DFT results

Ir lattice self-diffusion by DFT (PBEsol) (remark: the same calculation in r2SCAN missed its lab check) → activation energy of diffusion, Ea, with any defect formation energy included 4.70 eV
regular Si-N bond near the interface of nitrided SiO2 on Si(001), 1.5 Å into the amorphous SiO2 from interface 1, total charge 0, reaction: Si-N + HF → Si-F + H-N by DFT (r2SCAN) (remark: one path at one site in one model; may include a change elsewhere in the stack; not checked against measurements) → ΔEIS vs. neutral site + HF(g) 0.23 eV, relative energy of the transition state (zero: separated neutral site and HF gas molecule) 0.86 eV, energy change from the isolated neutral site and gaseous HF to the final state -0.45 eV
dried amorphous SiO2, with strained, exposed Si and 1.4 free OH per nm², reaction PH2(tBu) → PH(tBu)* + H* (opening one of the surface's Si-O bonds; PH2(tBu) = (tert-butyl)phosphine), 1.45 nm² cell, gas at 10 Pa by transition-state theory on rev-vdW-DF2//r²SCAN+rVV10 (remark: this method missed its lab check on sticking probabilities; one patch of a glass that a learned potential made; the product can fall back, so it assumes a further step that takes 1 s; the slab has a lower form; with estimated vibrations) → log10 of net reaction events per site per second at 150 °C, disregarding competing reactions -7.1, log10 of net reaction events per site per second at 250 °C, disregarding competing reactions -8.2, log10 of net reaction events per site per second at 350 °C, disregarding competing reactions -9.0, log10 of net reaction events per site per second at 450 °C, disregarding competing reactions -9.5
bare Cu(111), ordered monolayer of the phosphonic acid C4H11O3P (R-PO(OH)2 → RPO3H* + ½ H2, R = butyl), 3.64 molecules per nm², 1 per cell by rev-vdW-DF2 (remark: this kind of calculation missed its lab check; such tilts were far too large) → tail-group tilt (from surface normal) 51 degrees
β-silicon nitride, Hᵢ defect, charge state -1, free-carrier scattering neglected, defect concentration 1 × 10²⁰ cm⁻³, directionally averaged by r²SCAN + T-matrix and Boltzmann transport (remark: this method missed its lab check on dopants that give free carriers; the defect's scattering is probably a little low; this method makes the pure crystal's conductivity far too high) → lattice thermal conductivity at 300 K with defect scattering from force-constant changes only (defect mass neglected) 142 W/(m·K)
amorphous organosilicate dielectric (SiCOH) containing one -CH3 group per silicon atom (simulated as Si₂₂C₂₂O₃₃H₆₆), one H2O molecule, closest guest–host pair H···O at 2.10 Å, in one cell's bottleneck centred 1.41 Å from the nearest atom of the glass without the guest by transition-state theory on r²SCAN+rVV10 (remark: not checked against measurements; the glass is a bond-switching model; uncertain by an order of magnitude or more; a real film may be far more permeable) → log₁₀[P/(mol m⁻¹ s⁻¹ Pa⁻¹)] (that cell, dilute gas, 200 °C) -16.1, log₁₀[P/(mol m⁻¹ s⁻¹ Pa⁻¹)] (that cell, dilute gas, 400 °C) -15.7
amorphous In-Ga-Zn-O (In:Ga:Zn = 3:1:1), In atom (neighbours O at 2.08, 2.12, 2.17, 2.17 and 2.18 Å; nearest metal In at 3.24 Å; 2.22 Å from the defect) at an O vacancy (charge +2; the missing O was bonded to 2 In and 1 Ga; nearest metals Ga at 1.9 Å, In at 2.2 Å, In at 2.2 Å, In at 3.4 Å and In at 3.8 Å) by LAK ΔSCF on r²SCAN geometries (remark: not checked against measurements; a learned potential made the glass; includes a lasting rearrangement of the glass; without the cell's charged background, about 0.2 eV higher per unit of positive charge) → In 3d BE shift vs. mean In BE of the defect-free film 0.18 eV
surface reaction C5H4(C2H5)* → cyclo[C(CHCH₃)CHCHCHCH]* + H* on the (0001) facet of Ru by rev-vdW-DF2 (remark: not checked against measurements) → energy of reaction with all species adsorbed separately -0.63 eV
uncoated TiN(100) substrate, ordered monolayer of the phosphonic acid C8H19O3P (R-PO(OH)2 → RPO3* + H2, R = octyl), coverage 3.74 molecules nm⁻², 1 per surface cell by r²SCAN+rVV10 on rev-vdW-DF2 geometries (remark: not checked against measurements) → grafting energy per molecule from the vapour onto the ungrafted surface (favourable when negative) -3.66 eV, Φ_bare 2.79 eV
Ge in place of one Ta atom 2.2 Å below the Ta(110) surface by RPBE on rescaled rev-vdW-DF2 geometries (remark: the same calculation in rev-vdW-DF2 missed its lab check on pure metals) → formation energy of substitutional Ge on the Ta site (referenced to the elemental solids) 0.07 eV, E_seg (vs. equivalent site 4.6 Å deep, negative when this site is preferred) 0.36 eV
2H-aluminum nitride, Pt_Al defect, q = -3, Pt displaced from the lattice site after relaxation by hybrid DFT (HSE06) → smallest eigenvalue of the on-site force-constant matrix of Pt 4.5 eV/Å², intermediate principal value of the onsite force-constant tensor Φii of the platinum atom 10.4 eV/Å², largest eigenvalue of the on-site force-constant matrix of Pt 18.3 eV/Å²
hexagonal gallium(III) nitride, Nᵢ defect, charge state +1, Cs symmetry by HSE06 at r²SCAN's lattice → N–N bond length at the defect 1.256 Å
amorphous In-Ga-Zn oxide (In:Ga:Zn = 3:1:2), In atom (neighbours O at 2.14, 2.17, 2.17, 2.21, 2.28 and 2.45 Å; nearest metal Zn at 3.16 Å), defect-free, quenched sample 2 by HSE06 ΔSCF on r²SCAN geometries (remark: not checked against measurements; a learned potential made the glass) → In 3d BE shift vs. mean In BE of the defect-free film 0.18 eV
amorphous InGaZnO4 of low density (4.75 g/cm³), metal with a share of the trapped electrons at interstitial H (charge -1; with two electrons trapped on metals) by HSE06 on r²SCAN geometries (remark: such values missed their lab check; a learned potential made the glass; most sites may ionize in a larger cell; some sites include a lasting rearrangement of the glass; most sites are probably less stable than at charge +1) → magnitude of the ⁶⁷Zn quadrupole coupling constant C_Q, averaged over 7 sites where the metal is Zn 29.2 MHz, 7-site minimum of the magnitude of C_Q = eQV_zz/h for Zn-67 where the atom in question is Zn 17.4 MHz, ⁶⁷Zn NMR quadrupolar coupling magnitude abs(C_Q), highest of 7 Zn sites 43.1 MHz, spread (1 s.d.) in the absolute value of the nuclear quadrupole coupling constant C_Q of ⁶⁷Zn among 7 sites where the atom is zinc 9.9 MHz
otherwise clean Si(001)-2×1, band of the Si-H stretch of SiH bonded to Ge and two Si (one mode per cell) at the reacting site before the step H* + H* → H2(g) (at the two atoms of one dimer (Si-H and Ge-H)), 2.4 nm² cell by r²SCAN+rVV10 (remark: not checked against measurements; this method's intensities are noisy on Si and Ge, and weak ones by twofold or more) → IR intensity per cell with the field normal to the surface 15 km/mol
Pca2_1 Hf₀.₅Zr₀.₅O₂(111) ferroelectric capacitor with Pt(111) electrodes under short-circuit boundary conditions, idealized single-domain stack with sharp interfaces, ordered alloy film of 6 cation planes, its in-plane lattice imposed on cubic close-packed Pt, polarization taken as the change from cubic fluorite by LDA on r²SCAN+rVV10 geometries (remark: not checked against measurements; an electrode reconstructed) → out-of-plane E-field in the film (negative if depolarizing) 0.0 MV/cm
amorphous In-Ga-Zn-O (In:Ga:Zn = 2:1:2), O atom (of a hydroxyl; neighbours In at 2.16 Å (which has 6 O), In at 2.31 Å (6 O); H at 0.969 Å; 0.97 Å from the defect) at interstitial H (charge +1; as a hydroxyl; nearest metals In at 2.6 Å, In at 2.7 Å, Zn at 2.7 Å, Zn at 2.8 Å and Zn at 3.0 Å) by HSE06 ΔSCF on r²SCAN geometries (remark: a learned potential made the glass; without the cell's charged background, about 0.2 eV higher per unit of positive charge) → O 1s BE shift vs. mean O BE of the defect-free film 1.32 eV
hydrogen-terminated Ge(001)-2×1 surface, neutral Ga atom on Ge's site, 1.28 nm² surface cell by RPBE//r²SCAN+rVV10 (remark: r2SCAN+rVV10 missed its lab check) → energy of the atom in the outermost layer relative to the ninth layer 0.13 eV, energy of the atom in the second layer relative to the ninth layer 0.12 eV, segregation energy from layer 9 to layer 3 (between dimer rows), negative if favorable -0.12 eV, E(layer 3, under a dimer row) − E(layer 9) 0.26 eV, fourth-layer segregation energy between the dimer rows, referenced to the ninth layer, negative if favourable -0.04 eV, segregation energy to the 4th atomic layer from the 9th, under a dimer row (negative = energetically favored) 0.16 eV
C segregated at the Σ7 (321)[1̄11] symmetric tilt grain boundary in fcc Rh, A = 0.81 nm² per solute by DFT (PBEsol) (remark: the same calculation in r2SCAN missed its lab check) → E_seg,min (from a bulk Rh interstitial site, negative if bound) -0.41 eV
stepped 4H-SiC(0001) surface with bilayer steps, H-terminated except at the reaction site, reaction C2H4(g) → C2H4* (addition to dangling bonds; one C atom bonds to each site) at an atom of a step's edge and a top atom bonded to it (bare C and bare Si), 2.62 nm² surface cell by RPBE//r²SCAN+rVV10 (remark: not checked against measurements) → E_ads of the unreacted molecule (negative = bound) 0.01 eV, energy of reaction, from isolated reactants to product -1.66 eV
SiH2(NHtBu)2 adsorbed on hydroxylated α-Al2O3(0001), with 15.3 bridging OH per nm², molecular adsorbate, areal density 0.73 nm⁻² by r²SCAN+rVV10 (remark: not checked against measurements) → adsorption energy, defined as E(adsorbate/surface) − E(surface) − E(free adsorbate) -0.99 eV
dissociation of adsorbed CH₃CH(CH₂)CH₃ into adsorbed CH₃CH(CH)CH₃ and H on the Al/Ni-terminated NiAl(110) surface by RPBE//rev-vdW-DF2 → activation energy from the adsorbed reactant 0.90 eV
In-doped layered hexagonal AlN (8.33% of cation sites, layers held flat), in-plane lattice fixed to that of wurtzite (0001) at +1% biaxial strain, one Al₄₄In₄N₄₈ special quasirandom structure by r²SCAN+rVV10 → mean qB(Al) 2.52 e, mean qB(In) 1.65 e, mean qB(N) -2.45 e
gas-phase ion-pair formation e⁻ + SiH3(NHtBu) → SiH3⁻ + NHtBu⁺ (rearranged) + e⁻ by CCSD(T)//ωB97X-D3(BJ) (remark: not checked against measurements) → thermodynamic threshold energy at 0 K 7.77 eV